Computed values

Within HISS, H_i in a-In-Ga-Mg-O (In:Ga:Mg = 1:1:1) (EF = E_CBM, μ = ½E(H2)) (remark: a learned potential made the glass; the activation energy is too high, to judge by measurements on In-Ga-Zn oxides) is found to have a std. dev. over samples of the combined lowest formation energy and long-range migration barrier, charge +1 of 0.12 eV.